revTPSS predicts that WRh2MnO8 (Cmmm) has an electronic DOS in a window of about ±0.4 eV centered on the Fermi energy of 0.411 states/eV per atom, a near-EF spin polarization of 20.49 % and a largest local magnetic moment (spin contribution) of 2.800 μB. HSE06 gives Mo3SnSSe7 (P3m1) an electronic DOS in a window of about ±0.4 eV centered on the Fermi energy of 0.171 states/eV per atom. r2SCAN predicts that Hg2ZnAu2Y2 (P-1) (P-1 order with 75% unlike pairs) (remark: doubtful: a label or description may not fit the structure that was computed) has an electronic DOS in a window of about ±0.4 eV centered on the Fermi energy of 0.480 states/eV per atom and a total energy with respect to the Cm-ordered phase of 0.387 meV per atom. PBEsol predicts that CdPd5Zn2 (P4/mmm) has an electronic DOS in a window of about ±0.4 eV centered on the Fermi energy of 0.412 states/eV per atom and a total energy with respect to the I4/mmm-ordered phase of -26.24 meV per atom.